Simulation summary

1. rock-salt CdTe (space group Fm-3m), +1.5% biaxial strain in the (110) plane, other dimensions held: SCAN average DOS within approximately ±0.2 eV of the Fermi level 0.453 states/eV per atom, Fermi velocity averaged over the Fermi surface 5.216 10⁵ m/s, energy difference ΔE with respect to the unstrained lattice 3.245 meV per atom, average in-plane normal stress (+ tensile, − compressive) 1.702 GPa
2. Ta2Si (space group No. 140), +0.8% uniaxial strain parallel to [100]: HSE06 hybrid DFT average DOS within approximately ±0.2 eV of the Fermi level 0.381 states/eV per atom, energy difference ΔE with respect to the unstrained lattice 0.615 meV per atom, stress along the uniaxial loading direction (positive for tension) 1.831 GPa
3. WAs2 (space group No. 36), -0.5% uniaxial strain parallel to [001]: GGA-PBEsol average DOS within approximately ±0.2 eV of the Fermi level 0.212 states/eV per atom, energy difference ΔE with respect to the unstrained lattice 0.266 meV per atom, stress along the uniaxial loading direction (positive for tension) -1.015 GPa
4. Co4NiPt4Cu (space group No. 8), P = 6 GPa: GGA-PBEsol average DOS within approximately ±0.2 eV of the Fermi level 1.002 states/eV per atom, electron spin polarization in an energy window around EF -56.83 %, maximum local spin moment 1.888 μ_B